First-principles data

aqueous reaction NbO(OH)2-NHNbO(OH)2 + F⁻ (Nb–N cleavage, cluster model of an oxidized Nb nitride surface), explicit solvation by 3 further H2O, 1 mol dm⁻³ etchant, mechanism in which the metal first coordinates the new ligand; LC-ωPBE-D3(BJ)/SMD//B3LYP-D4 (remark: this method missed its lab check; the vibrations don't confirm a saddle; the metal has fewer neighbors than in many solids, so may react far more easily than its film; the metal may hold too few waters; ωB97M-V's barriers on metals are below measured ones; forms with a further bridge, which can be much lower, were left out); Gibbs free energy barrier at 25 °C (largest rise from the reactants or any preceding minimum) 53.5 kJ mol⁻¹; log10 of the per-bond transition state theory rate in s⁻¹ at 25 °C in 1 M etchant 3.4
low-density amorphous structure of InGaZnO4 at 4.75 grams per cubic centimetre, O atom (bonded to 1 In, 1 Ga and 1 Zn; 3.59 Å from the defect) at an O vacancy (charge 0; the missing O was bonded to 2 Ga and 1 Zn; nearest metals Ga at 2.1 Å, Ga at 2.4 Å, Zn at 2.6 Å, In at 3.6 Å and In at 3.6 Å); HSE06 on r2SCAN geometries (remark: such values missed their lab check; a learned potential made the glass); ¹⁷O quadrupolar coupling constant C_Q 4.96 MHz
COH_ads → CO_ads + H_ads on silicon-terminated NiSi2(111); RPBE//rev-vdW-DF2; barrier height from the adsorbed reactant to the transition state 0.57 eV
hydroxyl-covered monoclinic ZrO2(-111) with a bridging OH density of 4.5 × 10¹⁴ cm⁻², C atom (in C3H7Cl2Si; bonded to 2 H and 2 C) of reacted Si(nPr)Cl3 (split into C3H7Cl2Si (on O and Zr) and Cl (on Zr)), adsorption density 0.75 nm⁻²; r2SCAN+rVV10 (remark: other products may be lower); shortest C–H bond 1.09 angstrom; longest C–H bond 1.10 angstrom; shortest C–C bond length 1.52 angstrom; longest C–C bond 1.53 angstrom; z − z(top heavy atom of the adsorbate-free surface) 3.1 angstrom
clean (110) surface of GaAs, surface Ga atom (bonded to 3 As, and to Cl of the adsorbate; 0.3 Å below the adsorbate-free surface's top heavy atom) beside the adsorbed product of the step HfCl4 → HfCl3* + Cl*, adsorption density 0.74 nm⁻²; HSE06 ΔSCF on r2SCAN+rVV10 geometries (remark: its lab check passed, but had no case like this; its calibration, in a metal, may not carry over; the product may have lower forms); BE(Ga 2p3/2) relative to E_vac of the surface prior to adsorption (single-line experimental calibration) 1121.98 eV
freestanding (111)-oriented monoclinic HfO2 (P21/c) thin film with a thickness of 3 cation layers, H2O coverage of 4 per 49 Å² on each side; HSE06 on r2SCAN+rVV10 geometries (remark: not checked against measurements; sensitive to the arrangement of H; the k-mesh can miss a band edge); mean electron affinity χ of the two faces, referenced to the bulk conduction band minimum 1.35 eV
amorphous In-Zn-O with In:Zn = 1:1, In atom (bonded to 6 O; 3.90 Å from the defect) at interstitial H (charge -1; as H on metal; nearest metals In at 1.8 Å, Zn at 2.3 Å, Zn at 2.7 Å, Zn at 2.9 Å and Zn at 3.0 Å); r²SCAN (remark: not checked against measurements; a learned potential made the glass; usually not the lowest form at this charge; includes a lasting rearrangement of the glass; without the cell's charged background, about 0.2 eV higher per unit of positive charge; with the core hole its sign may differ); initial-state ΔBE(In 1s) vs. the In mean in the defect-free film 0.17 eV; defect-induced initial-state shift in the In 1s binding energy of the same atom 0.10 eV
bare Mo(110), reaction MoCl5 → MoCl4* + Cl* at a full inhibitor layer of trimethylamine (bound by NMe3 → C3H8N* + ½ H2; 3.3 per nm²), 1.54 nm² cell, gas at 10 Pa; transition-state theory on r2SCAN+rVV10 (remark: not checked against measurements; the inhibitors move aside, over an unknown barrier; with estimated vibrations); Arrhenius activation energy referenced to the adsorbed state at 400 °C 0.09 eV; log10 of the frequency factor for reaction of the adsorbed molecule in s⁻¹ at 400 °C 13.2; log10 of the first-order rate constant for reaction of the adsorbed species, in s⁻¹, at 400 °C 12.5; log10 of the reverse rate constant in s⁻¹ at 400 °C 11.1; log10 of forward reaction events per site per second at 400 °C, disregarding the reverse reaction 4.1
dissociation of adsorbed CH3CH2CH2 into adsorbed CH3CHCH2 and H on the Al/Rh-terminated RhAl(110) surface; RPBE//rev-vdW-DF2 (remark: not checked against measurements); reaction energy for separately adsorbed reactants and products -0.31 eV
deprotonation of aqueous [Fe(C2H3N3)(H2O)5]³⁺ to give [Fe(C2H3N3)(OH)(H2O)4]²⁺ and H⁺, ligand, in any protonation state: 1,2,4-triazole; ωB97M-V/SMD//B3LYP-D4 with no outer waters and a literature proton hydration energy (remark: this method missed its lab check; the method's mean absolute error on like measurements is 4.1 log units); ionisation constant pKa at 25 °C -8.3; ΔrG° at 25 °C -47.6 kJ mol⁻¹
gaseous Mo(CO)(N2)⁻, quartet, anion of: carbonyl(dinitrogen)molybdenum; ωB97X-D3(BJ) (remark: a ground state's spin is unsure); Hirshfeld charge of the molybdenum atom -0.06 e; Hirshfeld (stockholder) charge of bound CO -0.50 e; Hirshfeld charge on the dinitrogen ligand -0.44 e; Hirshfeld atomic spin population of molybdenum 3.31; Hirshfeld Nα − Nβ for the carbonyl ligand 0.13; Hirshfeld spin population on the dinitrogen ligand -0.44
Ru placed in a single Ti vacancy 4.2 Å below the γ-TiAl(110) surface with Al termination, indexing convention: 4 atoms per unit cell; RPBE on rescaled rev-vdW-DF2 geometries (remark: the same calculation in rev-vdW-DF2 missed its lab check on pure metals); ΔE_sub (Ru from Ru(s), Ti to Ti(s)) -0.02 eV